formula & system & method & remark & result \\
\hline
SiO$_{2}$ on the polar planes of SiC (4H polytype, model 4) & added Cl atom (bonded to 1 C at 1.79 Å; 0.9 Å into the amorphous SiO2 from the interface at the Si face (0001) of 4H-SiC) at a C dangling bond (backed by three C, a C on a Si site of the top layer) with added Cl (charge 0; at the interface at the Si face (0001) of 4H-SiC) in a stack & HSE06 ΔSCF & atoms' shifts narrowly missed their lab check; one small model of the interface & chlorine 2p3/2 photoelectron binding energy E$_{b}$ below the 4H-SiC valence-band top, calibrated to one experimental reference line 197.24 eV \\
aqueous reaction between Si(OH)(CH$_{3}$)$_{2}$(OSi(OH)$_{3}$) and H$_{2}$O yielding Si(OH)$_{2}$(CH$_{3}$)$_{2}$ plus Si(OH)$_{4}$ & solutes in molecular (undissociated) form, 1 M in pure water, implicit solvation only & ωB97M-V/C-PCM//B3LYP-D4 & checked against only a few measurements & G(products) − G(reactants) at 25 °C 3.8 kJ mol⁻¹ \\
amorphous gallium-zinc oxide (5:1 Ga:Zn) & O atom (bonded to 3 Ga; 3.21 Å from the defect) at an O vacancy (charge 0; the missing O was bonded to 3 Ga; nearest metals Ga at 1.6 Å, Ga at 1.6 Å, Ga at 2.3 Å, Ga at 3.3 Å and Ga at 3.7 Å) & DFT-r2SCAN & not checked against measurements; a learned potential made the glass; with the core hole its sign may differ & O 1s binding energy shift in the initial-state approximation, relative to the O mean in the pristine film 0.87 eV; initial-state O 1s core-level binding energy shift relative to the same atom in the defect-free structure -0.15 eV \\
anatase TiO$_{2}$ co-doped with 1 Dy substituting for Ti and 1 interstitial H per 8 formula units & stress-free P1 structure, lowest-energy arrangement identified, parent anatase axes, a ≤ b & DFT (LDA) & not checked against measurements; includes local shifts around the defects & mean Ti polar displacement along the a axis 0.020 Å; average Ti polar off-centering along b 0.034 Å; average polar shift of Ti in the c direction 0.045 Å \\
gaseous TeOBr & name: bromooxotellurium & r2SCAN-D4//ωB97X-D3(BJ) & not checked against measurements & vertical IP 8.99 eV; AIE 9.00 eV; EA_vert 1.83 eV \\
amorphous In-Ga-Zn oxide (In:Ga:Zn = 3:2:1) & O atom (bonded to 3 In and 1 Ga at 1.95 to 2.39 Å), defect-free, quenched sample 2 & DFT-r2SCAN & such values missed their lab check; a learned potential made the glass; the sign means little, as η is near 1 & ¹⁷O C_Q 1.93 MHz; electric field gradient asymmetry parameter 0.96 \\
gas-phase electron-impact dissociative ionization BCl$_{2}$(NSi$_{2}$H$_{6}$) + e⁻ → NSi$_{2}$H$_{6}$⁺ (rearranged) + BCl$_{2}$ + 2e⁻ & - & r2SCAN-D4//ωB97X-D3(BJ) & not checked against measurements & thermodynamic energy threshold E$_{thr}$ at 0 K 11.43 eV \\
fluorinated ($\bar{1}$11)-oriented slab of monoclinic HfO$_{2}$ with 18.3 × 10¹⁴ fluorine atoms per cm² & ligand transfer F* + SOCl2 → Cl* + SOFCl, which hands Cl to a top Hf atom (originally bonded to 5 F and 3 O), 1.31 nm² slab cell & ωB97M-V//r2SCAN+rVV10 & r2SCAN+rVV10 missed its lab check on barriers; a higher saddle may lie on the way; other bonds change too; the barrier may be largely the molecule's release from another site; the starting site has a lower form; the surface is metastable, as it has a lower form & activation energy from the adsorbed state 1.07 eV; transition state energy with respect to the separated reactants 0.22 eV; backward barrier from the adsorbed product state 0.13 eV; overall barrier including desorption (largest rise from any state to a later one) 1.11 eV \\
hydroxylated α-Al2O3(0001), with 15.3 bridging OH per nm² & Ti atom (bonded to 4 I, and to 3 O of the surface) of intact adsorbed TiI4, coverage 0.73 per nm² & r2SCAN ΔSCF on r2SCAN+rVV10 geometries & not checked against measurements; less sure, as electrons probably drifted into a level that the hole pulls down; less sure for a transition metal in a compound & core-level Ti 2p3/2 binding-energy shift (relative to Ti bonded to 4 I in gaseous titanium tetraiodide) -1.84 eV; final-state (screening) part of the Ti 2p3/2 shift (relative to Ti bonded to 4 I in gaseous titanium tetraiodide) -1.18 eV \\
stepped Si(001)-(2×1) with rebonded SB steps, H-terminated except at the reaction site & reaction PH2C(CH3)3(g) → PHC(CH3)3* + H* (dissociative adsorption) at two neighbouring rebonded atoms at a step's foot (bare Si and bare Si), in-plane supercell area 4.73 nm² & rev-vdW-DF2//r2SCAN+rVV10 & not checked against measurements & adsorption energy prior to reaction, negative for binding -1.69 eV; overall reaction energy, from the separated reactants to the product -2.79 eV \\
interstitial In atom in amorphous hydrogenated silicon carbonitride, a-SiCN:H, containing 39 at.% H & charge +1 e, most stable site in each amorphous cell, cell-averaged & DFT-r2SCAN & this method missed its lab check; the glass is a bond-switching model & nearest-neighbor distance of In 2.50 Å \\
Pca2_1 HfO$_{2}$ with 12.5 cat.% Al clustered on adjacent cation sites and compensating V_O on 3.12% of O sites & shift-across path via Pbcm (O crosses the cation planes), homogeneous reversal, Hf$_{28}$Al$_{4}$O$_{62}$ cell, zero stress & r2SCAN+rVV10 & - & mean anion shift relative to the cation sublattice 0.852 Å; anion effective charge Z$_{eff}$ averaged over its displacement -2.04 e \\